DFT results

According to RPA, on RPBE's structures, the (011) surface of DyOsB2 (Pnma) has an E<sub>ads</sub>^RPA(CO) of -2.05 eV.
At the RPA, on RPBE's structures level, a (0001) slab of rhombohedral LaIr<sub>3</sub> (No. 166) shows an E<sub>ads</sub>^RPA(CO) of -2.45 eV.
At the RPA, on RPBE's structures level, a (001) slab of tetragonal Li<sub>3</sub>Ag<sub>2</sub> (No. 123) shows an E<sub>ads</sub>^RPA(CO) of -0.82 eV.
At the RPA, on RPBE's structures level, the (001) surface of Tb3Be2Ge4 (C2/m) (sites: 2) shows an E<sub>ads</sub>^RPA(CO) of -0.53 eV.
At the RPA, on RPBE's structures level, a (001) slab of tetragonal CaHfIr (No. 129) shows an E<sub>ads</sub>^RPA(CO) of -1.22 eV.
At the RPA, on RPBE's structures level, a (010) slab of monoclinic Dy<sub>2</sub>GaSi (No. 11) shows an E<sub>ads</sub>^RPA(CO) of -1.72 eV.
At the the study of adsorption in the RPA (on RPBE's orbitals and r²SCAN's structures) level, a (001) slab of monoclinic SmHfF<sub>7</sub> (No. 4) (sites: 1) shows an E<sub>ads</sub>^RPA(CO) of -0.34 eV.
According to RPA, on RPBE's structures, a (0001) slab of hcp Ru (sites: 2) has an E<sub>ads</sub>^RPA(CO) of -1.54 eV.
At the RPA, on RPBE's structures level, a (100) slab of cubic ZrRu<sub>3</sub>B (No. 221) shows an E<sub>ads</sub>^RPA(CO) of -2.17 eV.
According to RPA, on RPBE's structures, a (001) slab of tetragonal BaRuP (No. 129) has an E<sub>ads</sub>^RPA(CO) of -0.65 eV.
According to RPA, on RPBE's structures, a (0001) slab of trigonal Ti<sub>6</sub>Ga<sub>2</sub>C (No. 164) (sites: 2) has an E<sub>ads</sub>^RPA(CO) of -2.26 eV.
At the RPA, on RPBE's structures level, a (001) slab of monoclinic ZrTa<sub>5</sub>C<sub>5</sub> (No. 12) shows an E<sub>ads</sub>^RPA(CO) of -3.47 eV.